Simulation summary

Formula; System; Method; Remark; Result
Be at an Ta site in a-Ta4N; avg. over sites; r2SCAN; "not checked against measurements; a learned potential made the glass; some hops differ from the host atom's; sites were chosen for an easy hop of the host's atom"; "binding energy to a neighbouring Ta vacancy (positive if they attract) -0.17 eV; activation energy of the vacancy hop relative to Ta's own (barrier difference less binding) 0.11 eV"
Nb on Ta's site in amorphous Ta50N32O18; mean over sites; r2SCAN; "not checked against measurements; a learned potential made the glass; sites were chosen for an easy hop of the host's atom"; "binding energy to a neighbouring Ta vacancy (positive if they attract) -0.09 eV; barrier to hop into a neighbouring Ta vacancy 1.38 eV; activation energy of the vacancy hop relative to Ta's own (barrier difference less binding) 0.02 eV"
Mg at an Ta site in a-Ta39Al14N47; avg. over sites; RPBE on r²SCAN geometries; "not checked against measurements; a learned potential made the glass; sites were chosen for an easy hop of the host's atom"; binding energy to a neighbouring Ta vacancy (positive if they attract) -0.21 eV
Y at an Ta site in a-Ta50C25N25; avg. over sites; RPBE on r²SCAN geometries; "not checked against measurements; a learned potential made the glass; only 1 site gave a value; sites were chosen for an easy hop of the host's atom"; "binding energy to a neighbouring Ta vacancy (positive if they attract) 0.38 eV; barrier to hop into a neighbouring Ta vacancy 0.93 eV; activation energy of the vacancy hop relative to Ta's own (barrier difference less binding) -1.06 eV"
Be at an Ta site in a-Ta50N32O18; avg. over sites; RPBE on r²SCAN geometries; "not checked against measurements; a learned potential made the glass; only 1 site gave a value; sites were chosen for an easy hop of the host's atom"; "binding energy to a neighbouring Ta vacancy (positive if they attract) 0.70 eV; activation energy of the vacancy hop relative to Ta's own (barrier difference less binding) -1.87 eV"
Hf at an Ta site in a-Cu50Ta50; avg. over sites; PBEsol on r²SCAN geometries; "not checked against measurements; a learned potential made the glass; only 1 site gave a value; sites were chosen for an easy hop of the host's atom"; "binding energy to a neighbouring Ta vacancy (positive if they attract) 0.69 eV; barrier to hop into a neighbouring Ta vacancy 0.12 eV"